Computed values

HfTiN₂Se (C2/m) by PET-OMat-S (machine-learned potential) => G_Hill 69.93 GPa, E_Hill 179.5 GPa, maximum zone-centre phonon frequency ω_max of the modelled cell 654.2 cm⁻¹, energy relative to the composition-weighted average of Ti₂N₂Se and Hf₂N₂Se in their P3̄m1 forms 14.41 meV/atom, Voigt-Reuss-Hill Poisson ratio ν_VRH 0.284, longitudinal wave velocity of the polycrystalline aggregate 5.444 km/s
ScInN2 (Pmc21), (010) surface, 18.3 Å film by PBEsol => surface energy γ 1.37 J/m^2
HfTaN₂ (101̄0) surface (P3̄m1), 7.7 Å thick by r²SCAN => WF 4.17 eV
HgZn₄SeS₃Te (Pm) by optB88-vdW (remark: doubtful: it includes the strain energy of another functional's geometry) => energy relative to the composition-weighted average of HgZn₄Se₄Te and HgZn₄S₄Te in their R3m forms 6.492 meV/atom
barium tungstate (BaWO₄) (C2/c), As_W center, 1-in-4 replacement by MS0 (remark: doubtful: it includes the strain energy of another functional's geometry) => substitution energy E_sub 5.32 eV
NaCl-type gallium phosphide (001) surface, 5.1 Å thick by PBEsol => near-Fermi-level density of states (DOS, window half-width ≈ 0.2 eV) 0.594 states/eV per atom
In₃GaSb₄ (C2), neutral V_Sb center (site 2 of 2), 24-atom supercell, referenced to the pure elements by r²SCAN => formation enthalpy 0.60 eV
SrMgPdGe2 (I-4m2), (100) surface, 6.4 Å film by r2SCAN+rVV10 => surface energy γ 1.24 J/m^2
HfZr₂N₃ (P6̄m2), neutral V_Zr center (site 2 of 3), 48 atoms per supercell by HSEsol => near-Fermi-level density of states (DOS, window half-width ≈ 0.4 eV) 0.208 states/eV per atom
beta′-molybdenum trioxide (P2₁/c) by PBEsol => ΔHf -1.98 eV per atom; vs measured: MoO3 (Pnma): formation enthalpy -756.1 kJ/mol (298 K)
In₃Al₅N₈ (Cm) by r²SCAN => calculated largest eigenvalue gap in the neighborhood of the Fermi level 2.082 eV, calculated energy gap between occupied and unoccupied states 2.082 eV
Sc₃SeS₂ (001) surface (Immm), 22.2 Å thick by MS-B86bl => WF 2.75 eV
Zn₆SSe₂Te₃ (Pm), neutral Seᵢ center, 24-atom supercell, referenced to the pure elements by r²SCAN (remark: doubtful: it includes the strain energy of another functional's geometry) => formation enthalpy 2.04 eV
Ti8Al5Ga (Immm) by PBEsol => volume per atom 15.8 Å³ per atom
ScGeTaO6 (P42nm) by SevenNet-0 (machine-learned potential) => bulk modulus B 194 GPa
SrCaCu₂P₂ (P3̄m1) by PBEsol (remark: without LO-TO splitting) => maximum zone-center phonon frequency (no LO-TO splitting) 293 cm⁻¹
MgCu₂SiSSe₃ (Cm) by PBEsol => lowest q = 0 optical phonon frequency ν_opt (minus sign if imaginary) 57.46 cm⁻¹
Sc₂SeS (P6₃/mmc) by r²SCAN => a-axis lattice constant 3.722 Å, c lattice constant 12.61 Å, ρ 4.411 g/cc, mean distance to the closest neighbouring atom 2.614 Å, minimum nearest-neighbour distance 2.559 Å
Li₁₂BiSb₃ (Imm2) by PBEsol => harmonic average of the effective mass of holes over crystal directions 0.379 mₑ, energy relative to the composition-weighted average of Li₃Bi and Li₃Sb in their P63/mmc forms 0.824 meV/atom
RuSn₂ (I4/mcm) by r²SCAN => near-Fermi-level density of states (DOS, window half-width ≈ 0.4 eV) 0.623 states/eV per atom, G_Hill 68.96 GPa, E_Hill 176.4 GPa, elastic modulus C11 233.3 GPa, elastic modulus C12 86.04 GPa, elastic modulus C13 85.64 GPa
YZrCo₂ (110) surface (P4/mmm), 6.8 Å thick by HSE12s => near-Fermi-level density of states (DOS, window half-width ≈ 0.2 eV) 0.528 states/eV per atom, spin polarization around the Fermi energy -3.87 %
V₄SeS₃ (Pm) by PBEsol => near-Fermi-level density of states (DOS, window half-width ≈ 0.4 eV) 0.873 states/eV per atom, energy relative to the composition-weighted average of VS and VSe in their Pnma forms 15.75 meV/atom
UBi2 (P4/nmm), (100) surface, 4.4 Å film by r²SCAN (remark: not the ground state) => WF 4.65 eV
Hg₃InGa₂Te₃I₃ (P31m) by MACE-MPA-0+D3(BJ) (machine-learned potential) => bulk modulus B 24 GPa
NaBe₄As₃ (P4/mmm), neutral V_Be center, 64-atom supercell, referenced to the pure elements by HSE06 (remark: doubtful: it includes the strain energy of another functional's geometry) => formation enthalpy 1.41 eV
PtNi8 (I4/mmm), (100) surface, 7.5 Å film by PBEsol => net magnetization 0.67 μB per atom
LaRhSiN (P4/nmm) by PBEsol => bulk modulus B 160 GPa
Mg₂Zr₂Zn (I4/mmm) by PET-OMat-S (machine-learned potential) => bulk modulus B 64 GPa
LiInSe2 (R-3m), (10-10) surface, 9.0 Å film by r²SCAN (remark: doubtful: it includes the strain energy of another functional's geometry) => surface energy γ 0.89 J/m^2
Co₂Cu₅ (C2/m) by PBEsol => longitudinal wave velocity of the polycrystalline aggregate 5.470 km/s, polycrystalline transverse sound velocity 2.778 km/s, elastic Debye temperature θD 416.3 K
MnPd₈ (I4/mmm), neutral V_Pd center (next to 2 Mn and 10 Pd), 27-atom supercell, Mn-rich conditions by MACE-MPA-0 (machine-learned potential) => formation enthalpy 1.16 eV
RuAgCu₂ (P3m1) by PBEsol (remark: without LO-TO splitting) => maximum zone-center phonon frequency (no LO-TO splitting) 247 cm⁻¹